compound; space group; method; mean atomic volume [Å^3/atom]
ScBP2; #8; MACE-MPA-0 (machine-learned potential); 15.7
W2MoO9; #123; PET-OMat-S (machine-learned potential); 14.2